Computed values

Na3As-type sodium antimonide by PET-OMat-S (machine-learned potential) → shear modulus (Hill average) 10.98 GPa, Young's modulus (Hill average) 27.34 GPa, elastic constant C11 37.85 GPa, elastic constant C12 13.67 GPa, elastic constant C13 3.91 GPa, elastic constant C33 42.52 GPa
Ga3Cd3K2 (space group R3m) by PBE+D3 → density of states within about 0.2 eV of the Fermi level 0.374 states/eV per atom
CsH2SbO4 (space group P21) by PBE → lowest optical phonon at the zone centre (negative if imaginary) 33.04 cm⁻¹, mean electronic relative permittivity 2.649, long-wavelength refractive index (mean over directions) 1.628
CoMo6Se8 Chevrel phase by MACE-MPA-0 (machine-learned potential) → volume 20.3 Å³ per atom
NbTiSr2O6 (space group P4/mmm) by PET-OMat-S (machine-learned potential) → elastic constant C44 77.78 GPa, Poisson's ratio (Hill average) 0.270, longitudinal speed of sound in a polycrystal 7.420 km/s, transverse speed of sound in a polycrystal 4.164 km/s, elastic Debye temperature 586.4 K
RuWO5 (space group I4mm) by PBEsol → net moment 0.10 μB per atom
rock-salt lutetium monosulfide by SevenNet-l3i5 (machine-learned potential) → shear modulus (Hill average) 29.75 GPa, Young's modulus (Hill average) 81.09 GPa, elastic constant C11 196.1 GPa, elastic constant C12 49.92 GPa, elastic constant C44 14.62 GPa, Poisson's ratio (Hill average) 0.363
PbTiBr6, sheet, +3.2% uniaxial strain along a shortest lattice vector, other dimensions held by LDA → mean electron mass 2.75 electron masses
InRuZrMg (space group F-43m) by PBEsol → density 7.615 g/cm³, mean distance to the nearest neighbour 2.863 Å, lattice constant a 6.612 Å, mean distance from the In site to its 8 nearest neighbours 2.863 Å
V2YLaO6 (space group P-3m1), ferromagnetic order by PBEsol → lattice constant a 3.515 Å, lattice constant c 12.11 Å, density 5.454 g/cm³, mean distance to the nearest neighbour 2.031 Å
PtTiSi (space group Pnma), biaxial ε∥ = -3%, (001) plane by PET-MAD-S 1.6 (machine-learned potential) → lowest optical phonon at the zone centre (negative if imaginary) 79.11 cm⁻¹
MgO (space group Fm-3m), +1.6% biaxial strain in the (111) plane, other dimensions held by GW (G0W0@PBE) → calculated smallest direct gap 6.438 eV [observed: unstrained MgO (NaCl type, Fm-3m): band gap = 8.0 eV]
CdHgSTe (space group P3m1), +1.6% biaxial strain in the (0001) plane by PET-OMat-S+D3(BJ) (machine-learned potential) → energy relative to the unstrained cell 3.181 meV/atom, mean in-plane stress, positive in tension 1.046 GPa
VHfSe4 (space group Pc), biaxial ε∥ = +1.5%, (001) plane by SevenNet-l3i5 (machine-learned potential) → volume 22.6 Å³ per atom
TaScSr2O6 (space group C2/c), biaxial ε∥ = +1.5%, (001) plane by r2SCAN+D3(BJ) → volume 13.2 Å³ per atom
TaNbC (space group P2/m) by PET-OMat-S (machine-learned potential) → volume 14.1 Å³ per atom
SnTiS4 (space group P-6m2) by LDA → density of states within about 0.2 eV of the Fermi level 0.484 states/eV per atom
BiSbGa2Te6, nanosheet, under an in-plane biaxial strain of +3% by PBE → energy relative to the unstrained cell 9.924 meV/atom, mean in-plane stress, positive in tension 1.691 N/m
PdCo2Fe (space group Pmmm) by LDA → density of states within about 0.2 eV of the Fermi level 1.027 states/eV per atom, mean Fermi velocity 2.814 10⁵ m/s, spin polarisation near the Fermi level -56.93 %, largest spin moment on one atom 2.482 μB
Ni2PtMn (space group Pmm2), biaxial ε∥ = -1.6%, (010) plane by PBE → volume 12.5 Å³ per atom
HAlO2 (space group Cmc21), biaxial ε∥ = +1.6%, (010) plane by LDA → energy relative to the unstrained cell 4.965 meV/atom, mean in-plane stress, positive in tension 6.447 GPa
CoNi3GeSi3 (space group Pm), at 6 GPa by GFN1-xTB (tight binding) (remark: doubtful: it relaxed to a cell whose proportions differ from the given one's by over 8%) → volume 12.6 Å³ per atom
Zn3S2Te (space group I-4m2) by Stillinger-Weber (force field) → bulk modulus 90 GPa
Ga3PAs2 (space group P3m1), (0001) biaxial strain, ε∥ = +1.5%, ε⊥ = 0 by SevenNet-0 (machine-learned potential) → energy relative to the unstrained cell 4.598 meV/atom, mean in-plane stress, positive in tension 2.093 GPa
TaPt3Se8 (space group P2/m), +1.2% biaxial strain in the (100) plane by PBE+D3(BJ) → volume 21.2 Å³ per atom
Co8Ge5Si3 (space group R3) by RPBE → density of states within about 0.4 eV of the Fermi level 0.472 states/eV per atom
Al2NiTa (space group I4/mmm), P = 6 GPa by PBEsol → volume 14.0 Å³ per atom
Sc2Te3, sheet, -1% uniaxial strain along a shortest lattice vector by PBE → ionization potential 5.24 eV
PbHfSr2O6 (space group P4/m) by TPSS (remark: doubtful: it includes the strain energy of another functional's geometry) → energy of formation -2.60 eV per atom
MgSi2 (space group R-3m) by PBEsol → lattice constant a 3.717 Å, lattice constant c 14.27 Å, density 2.348 g/cm³, mean distance to the nearest neighbour 2.533 Å, shortest distance from Si to its first shell of neighbours 2.378 Å, longest distance from Si to its first shell of neighbours 2.378 Å
cobalt digermanide (CoGe2) (space group Cmce) by SevenNet-l3i5 (machine-learned potential) → volume 14.7 Å³ per atom
Al4In2N5Sb (space group P3m1) by rev-vdW-DF2 → volume 14.6 Å³ per atom